Calculated properties

crystal & space group & method & result \\
\hline
HgZn$_{2}$F$_{6}$ & No. 58 & r2SCAN & volume per atom 13.1 A^3/atom \\
KAuBr$_{2}$ & No. 14 & r²SCAN+rVV10 & magnetization M 0.00 Bohr magnetons per atom \\